DFT results

crystal	system	functional	remark	effective correlation energy U (charge +1) [eV]
C_Si near the SiO2/4H-SiC heterointerface, model 3 with both polar faces	interface 1 between SiO2 and the Si face, (0001), of 4H-SiC, site 0.8 Å into the 4H-SiC, bonded to 3 C and 1 O	r2SCAN	one site in one model; its rebonding leaves an atom further out short of a bond; the same calculation in HSE06 missed its lab check	0.03